DFT results

At the DFT (r2SCAN) level, tetragonal VScSi [No. 129] (remark: the magnetic order is undecided) shows a maximum local moment m_max of 0.22 Bohr magnetons, a Js of 0.14 T, a magnitude of the spin polarisation P at the Fermi energy of 27 % and an energy by which FM order is favored over the best competing order of 3 meV per magnetic atom.
At the r²SCAN+rVV10 level, orthorhombic BeHCl [No. 36] shows a compression modulus of 21 GPa.
According to DFT (r2SCAN), ThRe2SiC [Cmcm] has a shear modulus of 84 GPa and a Young modulus of 224 GPa.
At the DFT (r2SCAN) level, beta′-MoO3 shows a net magnetic moment μ of 0.00 μB/atom.
According to DFT-PBEsol, the (0001) surface plane of hexagonal VMgB4 [No. 191] has a specific surface energy of 1.71 J m⁻².
At the DFT (r2SCAN) level, hexagonal Al2MnSi [No. 194] shows a volume per atom of 13.7 Å3/atom.
At the DFT (r2SCAN) level, cubic Cu3Mn [No. 221] shows a maximum local moment m_max of 3.94 Bohr magnetons, a Js of 0.00 T, a magnitude of the spin polarisation P at the Fermi energy of 0.00 % and an energy by which FM order is favored over the best competing order of -58 meV per magnetic atom.
According to DFT (r2SCAN), MgB2O4 [Pbcn] has a formation energy of -2.69 eV atom⁻¹.
At the TASK level, tetragonal ordered Mg0.6Hg0.4Se [No. 119] shows a calculated direct–fundamental bandgap difference (TASK) of 0.00 eV.
Experimentally, Fe2B (I4/mcm) has a density of 7.3 g/cm³ (tetragonal). At the DFT (r2SCAN) level, tetragonal Fe2B [No. 140] shows a crystallographic density Dx of 7.42 g/cm³, an energy relative to competing phases of -28 meV per atom, a cohesive energy of 5.41 eV atom⁻¹ and a D(EF) of 0.51 per eV per atom.
At the r²SCAN+U level, rhombohedral NiZn2SeO6 [No. 146] shows a net magnetic moment μ of 0.00 μB/atom.
According to anisotropic Eliashberg theory in r²SCAN, orthorhombic ZnSm3O [No. 63] has a r2SCAN superconducting critical temperature from the anisotropic Eliashberg equations with any spin–orbit coupling (SOC) correction applied of 1.4 K.